First-principles data

| Compound | Space group | Method | E$_{f}$ [eV/atom] | experiment |
|---|---|---|---|---|
| MnTi$_{2}$O$_{4}$ | Pnnm | r²SCAN | -2.83 | - |
| SrThAsP | R3m | r2SCAN+rVV10 | -1.62 | - |
| CdInSbTe | R3m | r2SCAN+rVV10 | -0.34 | - |
| WBSe$_{3}$ | P3m1 | r2SCAN+rVV10 | -0.45 | - |
| Y$_{5}$C$_{18}$P$_{4}$ | P321 | r2SCAN+rVV10 | -0.57 | - |
| TaTcSi | Ima2 | r²SCAN | -0.67 | - |
| CaGe$_{3}$Se$_{4}$ | Pm | B3LYP | -0.70 | - |
| Pb$_{2}$Al$_{2}$O$_{5}$ | Pbcn | HSE | -2.19 | - |
| NaFe$_{2}$As$_{2}$ | I4/mmm | r²SCAN | -0.30 | - |
| zinc tantalate | P4$_{2}$2$_{1}$2 | r2SCANh | -2.77 | - |
| Cu$_{14}$ZnSi$_{4}$ | I$\bar{4}$2d | r²SCAN | -0.07 | - |
| dialuminum trisulfide | Imm2 | r²SCAN | -1.24 | Al2S3 (P61): formation enthalpy -724 kJ/mol (single crystal, 298 K) |
| Zr$_{3}$Al$_{3}$C$_{5}$ | P6$_{3}$/mmc | r2SCAN+rVV10 | -0.71 | - |
| CdZnO2 | P3m1 | r²SCAN | -1.35 | - |
| Ti$_{2}$NbWO$_{8}$ | P2/m | r2SCAN+U | -2.85 | - |
| Zr$_{2}$B$_{2}$C | P6$_{3}$/mmc | r²SCAN | -1.00 | - |
| germanium(II) sulfide | Cmc2$_{1}$ | r2SCAN+D4 | -0.19 | GeS (orthorhombic, Pnma): formation enthalpy -69 kJ/mol |
| TlBi | P4/mmm | r2SCAN+rVV10 | 0.01 | - |
| Li2NiPt3 | P-62m | r²SCAN | -0.40 | - |
| CuSi$_{2}$ | Fm$\bar{3}$m | r²SCAN | 0.25 | - |
| Sr2C12HF | P-6m2 | r²SCAN | -0.49 | - |
| TlSb2O6 | P-31m | LDA | -1.47 | - |
| Sn$_{3}$S$_{4}$ | Pm$\bar{3}$m | r2SCAN+rVV10 | -0.30 | - |
| CrAl$_{4}$Si$_{2}$ | Cmcm | r²SCAN | 0.07 | - |